Calculated properties

## Ba2LuRuO6 (P4/mmm, No. 123)
DFT-PBEsol results
net moment: 0.2 μB/atom

## Ni2CoAl3 (P4/mmm, No. 123)
WC results
density of states within about 0.2 eV of the Fermi level: 0.502 states/eV per atom

## Ba3ZnS4 (R-3c, No. 167)
DFT-PBEsol results
lowest optical phonon at the zone centre (negative if imaginary): 63.22 cm⁻¹

## V4SiSe8 (F-43m)
MS-B86bl results
net moment: 0.6 μB/atom

## Bi2Si3O9 (P6_3/m, No. 176), (10-10) in-plane biaxial strain of +1.5%
B3PW91 results
calculated band gap: 5.4 eV

## Pb2Cd3SnTe6 (P3m1)
DFT-PBEsol results
shear modulus (Hill average): 22.66 GPa
Young's modulus (Hill average): 59.14 GPa
elastic constant C11: 77.54 GPa
elastic constant C12: 34.03 GPa
elastic constant C13: 39.59 GPa
elastic constant C33: 73.53 GPa

## Ba2PdS (R-3m, No. 166)
rMS-RPBEl results
remark: doubtful
hole mass (harmonic mean over directions): 0.484 m_e

## PbSnTe2 (P4/mmm, No. 123)
DFT-r2SCAN results
lattice constant a: 4.566 Å
lattice constant c: 6.457 Å
density: 7.168 g/cm³
mean distance to the nearest neighbour: 3.228 Å